Simulation summary

* LiNbN2 in R-3m: HSE06 calculated least direct gap 1.24 eV
* trigonal CsNi$_3$Se$_2$S$_2$ in P$\bar{3}$m1, no. 164: PBE net magnetic moment 0.09 μB/atom
* monoclinic CoSbOF$_3$ in C2/m, no. 12, double counting: following, kelvin: 600: PBEsol+DMFT at 600 K magnetic ions' share of the states at the poorer edge of the gap by DMFT, taken as 0 if there is no gap or a wide band sets it 14 %, mean lasting moment of the Co atoms by DMFT 2.9 μB
* trigonal GaGeTe$_2$ in P3m1, no. 156: r2SCAN+D4 density 5.44 g/cm³, energy above competing phases 61 meV/atom
* Ruddlesden–Popper Cs$_2$PbBr$_4$: r2SCAN+rVV10 share of Pb s in the valence edge 27 %
* monoclinic Ti$_2$ClF$_7$ in Cm, no. 8: r2SCAN+rVV10 bulk modulus 27 GPa
* triclinic B$_4$S$_6$Cl$_4$ in P1, no. 1: r2SCAN+D4 net magnetic moment 0.00 μB/atom
* rhombohedral Bi2Te3 in R-3m: HSE06 calculated band gap 0.86 eV; vs experiment: band gap = 0.15 eV (tellurobismuthite)
* orthorhombic Tl$_2$BrCl in Pmn2$_1$, no. 31: r2SCAN+rVV10 formation energy -1.07 eV/atom
* orthorhombic PrFe$_2$B$_6$ in Cmmm, no. 65: PBE (remark: 4f moments left out) net magnetic moment 0.00 μB/atom
* Na4AgHgF8 in I4/mmm: r2SCAN volume 13.9 Å³/atom
* triclinic Bi$_2$OCl$_3$F in P$\bar{1}$, no. 2: r2SCAN density 5.93 g/cm³, energy above competing phases 39 meV/atom, cohesive energy 3.24 eV/atom
* hexagonal Ti$_5$Ga$_3$ in P6$_3$/mcm, no. 193: r2SCAN largest atomic moment 0.47 μB, magnetisation 0.16 T, size of the spin polarisation at Fermi level 44 %, lead of parallel spins over the best other order 8 meV per magnetic atom
* ScTiFe2 in Fm-3m: r2SCAN volume 15.2 Å³/atom
* hexagonal yttrium oxycyanamide (Y$_2$O$_2$(CN$_2$)) in P6$_3$/mmc, no. 194: PBE density 4.19 g/cm³, cohesive energy 6.89 eV/atom
* Pt2Sn3Bi3 in R-3: r2SCAN formation energy -0.26 eV/atom